DFT results

When GdTl in P4/mmm, tetragonal is calculated with DFT-r2SCAN, the bulk elastic modulus is 57 GPa.